MgNi2Sn (space group Fm-3m); r2SCAN+rVV10; net transport spin polarization along the majority-spin direction: 0.00 %; r.m.s. velocity on the Fermi surface: 7.07 10⁵ m/s; minimum plasma frequency over all directions: 6.58 eV; resistivity–MFP product: 8.2 10⁻¹⁶ Ω m²; ρλ along the best axis: 8.2 10⁻¹⁶ Ω m²; resistivity times electron mean free path along the axis where the product is largest: 8.2 10⁻¹⁶ Ω m²
Hf₃YN₄ (space group P6₃/mmc); DFT-r2SCAN; net transport spin polarization along the majority-spin direction: 0.00 %; minimum plasma frequency over all directions: 4.63 eV; ωp (maximum over directions): 6.39 eV; resistivity–MFP product: 12.8 10⁻¹⁶ Ω m²; ρλ along the best axis: 9.4 10⁻¹⁶ Ω m²; resistivity times electron mean free path along the axis where the product is largest: 15.6 10⁻¹⁶ Ω m²
SnAu₄Ag₄ (space group I4/mmm); r2SCAN+rVV10; net transport spin polarization along the majority-spin direction: 0.00 %; r.m.s. velocity on the Fermi surface: 11.18 10⁵ m/s; minimum plasma frequency over all directions: 6.76 eV; resistivity–MFP product: 11.6 10⁻¹⁶ Ω m²; ρλ along the best axis: 10.4 10⁻¹⁶ Ω m²; resistivity times electron mean free path along the axis where the product is largest: 12.3 10⁻¹⁶ Ω m²
B2 RhY (space group Pm3̄m); r2SCAN+rVV10; net transport spin polarization along the majority-spin direction: 0.00 %; r.m.s. velocity on the Fermi surface: 5.89 10⁵ m/s; minimum plasma frequency over all directions: 4.55 eV; resistivity–MFP product: 14.9 10⁻¹⁶ Ω m²; ρλ along the best axis: 14.9 10⁻¹⁶ Ω m²; resistivity times electron mean free path along the axis where the product is largest: 14.9 10⁻¹⁶ Ω m²
Nb₂NaO₄ (space group Pbcm); DFT-r2SCAN; net transport spin polarization along the majority-spin direction: 85 %; minimum plasma frequency over all directions: 0.11 eV; ωp (maximum over directions): 1.32 eV; resistivity–MFP product: 117.5 10⁻¹⁶ Ω m²; ρλ along the best axis: 77.2 10⁻¹⁶ Ω m²; r.m.s. velocity on the Fermi surface: 2.43 10⁵ m/s
trigonal Ge₂Sb₂Te₅; r2SCAN+rVV10; net transport spin polarization along the majority-spin direction: 0.00 %; r.m.s. velocity on the Fermi surface: 3.15 10⁵ m/s; minimum plasma frequency over all directions: 0.36 eV; resistivity–MFP product: 388.2 10⁻¹⁶ Ω m²; ρλ along the best axis: 289.2 10⁻¹⁶ Ω m²; ħω_p,a: 0.78 eV
ZrTe₂ (space group P3̄m1); DFT-r2SCAN; net transport spin polarization along the majority-spin direction: 0.00 %; minimum plasma frequency over all directions: 1.53 eV; ωp (maximum over directions): 2.64 eV; resistivity–MFP product: 47.8 10⁻¹⁶ Ω m²; ρλ along the best axis: 38.2 10⁻¹⁶ Ω m²; resistivity times electron mean free path along the axis where the product is largest: 96.3 10⁻¹⁶ Ω m²
Er2Ni2Sn (space group P4/mbm); DFT-PBEsol; net transport spin polarization along the majority-spin direction: 0.00 %
AlPt₃ (space group P4/mbm); DFT-r2SCAN; net transport spin polarization along the majority-spin direction: 0.00 %; minimum plasma frequency over all directions: 3.36 eV; ωp (maximum over directions): 4.08 eV; resistivity–MFP product: 14.3 10⁻¹⁶ Ω m²; ρλ along the best axis: 12.8 10⁻¹⁶ Ω m²; resistivity times electron mean free path along the axis where the product is largest: 18.7 10⁻¹⁶ Ω m²
Hf₂Se (space group P6₃/mmc); DFT-r2SCAN; net transport spin polarization along the majority-spin direction: 0.00 %; minimum plasma frequency over all directions: 1.62 eV; ωp (maximum over directions): 2.50 eV; resistivity–MFP product: 34.2 10⁻¹⁶ Ω m²; ρλ along the best axis: 28.9 10⁻¹⁶ Ω m²; resistivity times electron mean free path along the axis where the product is largest: 53.9 10⁻¹⁶ Ω m²
Be₂NbZr (space group Amm2); DFT-r2SCAN; net transport spin polarization along the majority-spin direction: 0.00 %; minimum plasma frequency over all directions: 3.31 eV; ωp (maximum over directions): 3.66 eV; resistivity–MFP product: 13.0 10⁻¹⁶ Ω m²; ρλ along the best axis: 11.6 10⁻¹⁶ Ω m²; resistivity times electron mean free path along the axis where the product is largest: 14.5 10⁻¹⁶ Ω m²
Y2ZrN3 (space group P-3m1); DFT-r2SCAN; net transport spin polarization along the majority-spin direction: 0.00 %; minimum plasma frequency over all directions: 3.53 eV; ωp (maximum over directions): 5.20 eV; resistivity–MFP product: 18.2 10⁻¹⁶ Ω m²; ρλ along the best axis: 15.1 10⁻¹⁶ Ω m²; resistivity times electron mean free path along the axis where the product is largest: 30.2 10⁻¹⁶ Ω m²